{"compound": "SrAlSnH", "space_group": "P3m1", "method": "DFT (LDA)", "calculated widest gap near the Fermi level [eV]": 0.615, "calculated gap between filled and empty levels [eV]": 0.615}
{"compound": "NbMn", "space_group": "R-3m", "method": "PET-OMat-S (machine-learned potential)", "formation energy [eV/atom]": 0.29}
{"compound": "C40 niobium digermanide", "method": "SCAN", "calculated band gap [eV]": 0.00, "measured": "band gap = 0 eV (CrSi2 type, metallic, no gap)"}
{"compound": "rhombohedral molybdenum disulfide", "system": "2D slab, 1 layer", "method": "HSE06@PBE", "remark": "doubtful: the step to a band edge, which was taken from another method's bands, may not hold here", "calculated band gap [eV]": 2.44}
{"compound": "In2GaTe2Se", "space_group": "P3m1", "system": "Zn substituting for Ga, 1 in 4", "method": "MACE-MPA-0 (machine-learned potential)", "substitution energy [eV]": 0.11}
{"compound": "ordered MgS₀.₅Te₀.₅", "space_group": "P3m1", "system": "neutral Te monovacancy, 36-atom cell, from the pure elements", "method": "DFT-PBEsol", "formation energy [eV]": 2.52}
{"compound": "dhcp aluminum", "system": "(0001)-oriented surface, 4.7 Å film", "method": "DFT-PBEsol", "remark": "doubtful", "density of states within about 0.2 eV of the Fermi level [states/eV per atom]": 0.467}
{"compound": "ordered Hf₀.₅Ti₀.₅O₂", "space_group": "P2₁2₁2", "system": "(010)-oriented surface, 7.6 Å film", "method": "rVV10", "remark": "doubtful: it includes the strain energy of another functional's geometry", "surface energy [J/m2]": 1.62}